Calculated properties

At the LAK on r²SCAN geometries level, an O atom (bonded to 1 In, 2 Ga and 1 Zn; 2.75 Å from the defect) at interstitial H (charge -1; as H on metal; nearest metals In at 1.7 Å, Ga at 2.5 Å, Ga at 3.1 Å, Ga at 3.1 Å and In at 3.2 Å) in amorphous indium gallium zinc oxide with an atomic ratio of In:Ga:Zn = 1:2:1 (remark: such values missed their lab check; a learned potential made the glass; usually not the lowest form at this charge) shows a C_Q (e²qQ/h) of ¹⁷O of 4.50 MHz.
At the r²SCAN-D4/SMD//B3LYP-D4 with no outer waters level, the aqueous conversion of [Fe(C3H4N2)2(OH)(H2O)3]²⁺ (octahedral, sextet, ligand bound by 2 ring N, protonated at ring N ×2) to [Fe(C3H4N2)2(OH)(H2O)2]²⁺ (trigonal bipyramidal, sextet, ligand bound by 2 ring N, protonated at ring N ×2) (balanced by liquid water; ligand, in any protonation state: imidazole) (remark: not checked against measurements) shows a Gibbs energy change under standard-state conditions at 25 °C of 15.6 kJ mol⁻¹.